Q: What does DFT-r2SCAN give for Mg substituting for C (Mg_C) in Si2CN4 (Aea2) (remark: this charge state isn't settled)?
A: The local magnetic moment on the Mg atom in charge state +3, within its PAW sphere is 0.01 Bohr magnetons, the local magnetic moment on the Mg atom in charge state +1, within its PAW sphere is 0.00 Bohr magnetons and the local magnetic moment on the Mg atom in charge state -1, within its PAW sphere is 0.00 Bohr magnetons.